RPBE + transition-state theory with r2SCAN vibrations run on CuAl in C2/m, interstitial Cu, cell with β = 125° (remark: the same calculation in r2SCAN missed its lab check on diffusion in compounds) finished: log10 of the defect diffusion coefficient along the b axis in cm²/s at 300 °C = -11.9
PBEsol + transition-state theory with r2SCAN vibrations run on TiSi (titanium monosilicide) in Pnma, V_Ti-V_Si divacancy (remark: the same calculation in r2SCAN missed its lab check on diffusion in compounds) finished: log₁₀ of the defect's own diffusivity parallel to c (cm²/s, not multiplied by defect concentration) at 300 °C = -17.1
PBEsol + transition-state theory with r2SCAN vibrations run on Si vacancy on the Si-terminated (100) surface of MnP-type PdSi, ideal cut (remark: the same calculation in r2SCAN missed its lab check on pure metals' adatoms; another, rearranged cut of this plane is lower; this ideal face wouldn't be stable in equilibrium) finished: log10 of the defect diffusion coefficient along [010] in cm²/s at 300 °C = -8.7, log10 of the surface mass-transport diffusivity δD (cm³/s) at 100 °C along [010], stoichiometric crystal = -22.5, log10 of the surface mass-transport diffusivity δD (cm³/s) at 300 °C along [010], stoichiometric crystal = -18.6, log10 of the surface mass-transport diffusivity δD (cm³/s) at 400 °C along [010], stoichiometric crystal = -17.4
PBEsol + transition-state theory with r2SCAN vibrations run on Al₂Y in Fd3̄m, missing Y atom (VY) (remark: the same calculation in r2SCAN missed its lab check on diffusion in compounds) finished: log10(D_defect / cm² s⁻¹) at 300 °C = -8.3